Calculated properties

1. clean Ru(0001) surface, Si atom (in C2H6Si; bonded to 2 C, and to 3 Ru of the surface) of the adsorbed product of the step SiMe3* → SiMe2* + Me* (earlier: SiMe3(NMe2) dissociates at its bond to NMe2), adsorbate coverage of 0.99 per nm²: PBEsol ΔSCF on r²SCAN+rVV10 geometries (remark: its lab check passed, but had no case like this; the product may have lower forms) core-level Si 2p3/2 binding energy (from the Fermi level, calibrated to one measured line) 99.25 eV
2. OH-terminated α-cristobalite SiO₂(101) bearing 4.9 single Si–OH groups per square nanometer, O atom (bonded to C and Ta; one of 5 alike) of intact adsorbed Ta(OEt)5, adsorbate coverage of 0.61 per nm²: PBEsol ΔSCF on r²SCAN+rVV10 geometries (remark: its lab check passed, but had no case like this) core-level O 1s binding energy (from the vacuum level of the adsorbate-free surface, calibrated to one measured line) 536.60 eV, core-level O 1s binding-energy shift (relative to the substrate's own line) -1.35 eV
3. gas-phase dissociation FeCp2 → FeCp + Cp: B2GP-PLYP-D3(BJ)//ωB97X-D3(BJ) (remark: not checked against measurements; a ground state's spin is unsure) bond dissociation energy at 0 K 4.75 eV
4. non-crystalline In-Zn oxide of metal composition In:Zn = 1:5, Zn atom (bonded to 3 O; to 4 O without the defect; 3.74 Å from the defect) at an O vacancy holding one H (charge -1; as H on metal; the missing O was bonded to 1 In and 3 Zn; nearest metals Zn at 1.8 Å, Zn at 2.2 Å, In at 2.3 Å, Zn at 2.5 Å and Zn at 3.1 Å): r2SCAN (remark: such values missed their lab check; a learned potential made the glass; it may ionize in a larger cell; metals trap two of the electrons, and in HSE06 such forms are almost never as stable as charge +1) quadrupole coupling C_Q of ⁶⁷Zn 23.6 MHz, field-gradient asymmetry η 0.56
5. Mo(110)-(2×1) with 0.5 ML of O in threefold hollow sites, C atom (bonded to O and Ru, and to 3 Mo of the surface) of intact adsorbed RuCpEt(CO)2, adsorbate coverage of 0.89 per nm²: PBEsol ΔSCF on r²SCAN+rVV10 geometries (remark: its lab check passed, but had no case like this) core-level C 1s binding energy (from the Fermi level, calibrated to one measured line) 285.40 eV
6. antipolar orthorhombic (Pbca) Hf₀.₅Zr₀.₅O₂ co-doped with 12.5 cat.% Sc and 12.5 cat.% Nb, unstressed, disorder represented by a single Hf₁₂Zr₁₂Sc₄Nb₄O₆₄ quasirandom cell: HSE06 on r²SCAN+rVV10 geometries (remark: not checked against measurements) calculated band gap (counting any defect levels) 4.53 eV
7. HF-assisted water attack on SiH(SiH₃)₂–Br (molecular model of halogen-etched silicon) with Si–Br bond rupture in aqueous solution, 3 additional explicit water molecules, 1 M etchant, associative mechanism: PBE0-D3(BJ)/SMD//B3LYP-D4 (remark: this method missed its lab check; no saddle was found, so a constrained structure stands in for it) Gibbs energy of the first transition state relative to the separated reactants (Si-O forms, 25 °C) 34.7 kJ/mol
8. non-crystalline In-Zn oxide of metal composition In:Zn = 1:2, In atom (neighbours O at 2.13, 2.15, 2.18, 2.19 and 2.46 Å; H at 1.86 Å; nearest metal Zn at 3.10 Å; 1.86 Å from the defect) at interstitial H (charge -1; as H on metal; nearest metals In at 1.9 Å, In at 1.9 Å, In at 3.1 Å, Zn at 3.1 Å and Zn at 3.2 Å): r2SCAN (remark: not checked against measurements; a learned potential made the glass; usually not the lowest form at this charge; without the cell's charged background, about 0.2 eV higher per unit of positive charge; with the core hole its sign may differ) initial-state In 1s binding-energy shift (relative to its element's mean in the defect-free film) 0.30 eV, initial-state In 1s binding-energy shift (relative to the same atom without the defect) -0.13 eV
9. Pt on N's site in free-standing monolayer h-BN: rev-vdW-DF2 (remark: depends on the cell's size; a lower bound, as the guest's own compounds aren't counted; not checked against measurements) formation energy when neutral (B-rich, with Pt from fcc Pt) 3.80 eV, formation energy when neutral (N-rich, with Pt from fcc Pt) 6.35 eV
10. amorphous InGaZnO₄ generated with a cooling rate of 3 K/ps, O atom (bonded to 1 In and 2 Zn; 3.59 Å from the defect) at an O vacancy holding two H (charge 0; as two H on metals; the missing O was bonded to 3 Ga; nearest metals Ga at 1.6 Å, Ga at 2.1 Å, Ga at 2.8 Å, Ga at 2.9 Å and Zn at 3.3 Å): r2SCAN (remark: not checked against measurements; a learned potential made the glass; includes a lasting rearrangement of the glass; with the core hole its sign may differ) initial-state O 1s binding-energy shift (relative to its element's mean in the defect-free film) -1.03 eV, initial-state O 1s binding-energy shift (relative to the same atom without the defect) -0.11 eV
11. two-atom system of uncharged Cl and I in free space, energy: CM frame, scattering: classical, potential: repulsive part, state: lowest found: scalar-relativistic PBE0 (remark: not checked against measurements) momentum-transfer cross section (at 100 eV) 4.69 Å², momentum-transfer cross section (at 300 eV) 2.80 Å², momentum-transfer cross section (at 1000 eV) 1.40 Å², momentum-transfer cross section (at 3000 eV) 0.672 Å²
12. bare Rh(111), surface Rh atom (bonded to 9 Rh, and to As of the adsorbate; 0.1 Å above the adsorbate-free surface's top heavy atom) beside intact adsorbed AsH3, coverage 1.01 per nm²: r²SCAN ΔSCF on r²SCAN+rVV10 geometries (remark: its lab check passed, but had no case like this; at best metastable, as a reacted form is lower) core-level Rh 3d5/2 binding energy (from the Fermi level, calibrated to one measured line) 307.20 eV, core-level Rh 3d5/2 binding-energy shift (relative to the substrate's own line) -0.02 eV, initial-state part of the Rh 3d5/2 shift (relative to the substrate's own line) -0.26 eV, final-state (screening) part of the Rh 3d5/2 shift (relative to the substrate's own line) 0.24 eV
13. layered hexagonal (held flat) Ga0.75Sc0.25N with B on 16.7% of the cation sites, stress-free, one quasi-random Ga28Sc12B8N48 cell: PBEsol (remark: not checked against measurements) energy relative to the wurtzite phase 226.2 meV per formula unit
14. the aqueous cleavage of the Si-O bond of Si(OH)2F-OSiH3 (a cluster model of SiO2) by acid hydrolysis with H3O⁺, no further explicit waters, etchant at 1 mol/L, associative path: B3LYP-D4/C-PCM (remark: this method missed its lab check; with so few waters the separated reactants lie too high, so the etchant seems too reactive) Gibbs energy rise at 25 °C (between the two points that set ωB97M-V's barrier) 90.4 kJ/mol
15. 4H-SiC, B_Si–V_C, at the h site of C and the k site of Si, spin moment 1 μB in charge state 0 and 0 μB in charge state -1: r2SCAN (remark: such values missed their lab check) relaxation energy (charge 0, from the geometry of charge -1) 0.49 eV, Huang Rhys factor (charge 0, from the geometry of charge -1) 13, effective phonon energy (charge 0, along the 0/-1 configuration coordinate) 32 meV, relaxation energy (charge -1, from the geometry of charge 0) 0.35 eV, Huang Rhys factor (charge -1, from the geometry of charge 0) 8.6, effective phonon energy (charge -1, along the 0/-1 configuration coordinate) 33 meV
16. Si substituting for Ru at the Σ7 (321)[-111] symmetric tilt grain boundary in CsCl-type RuAl, 1.0 solute atoms per nm²: RPBE (remark: not checked against measurements) segregation energy from the same sort of site in bulk RuAl (negative if bound) (most stable site) -1.09 eV